We ran PBE on alpha-quartz SiO2 (P3121) (+2% biaxial strain in the (0001) plane) and found that its min. optical phonon freq. at Γ (imag. as negative) is 95.82 cm⁻¹.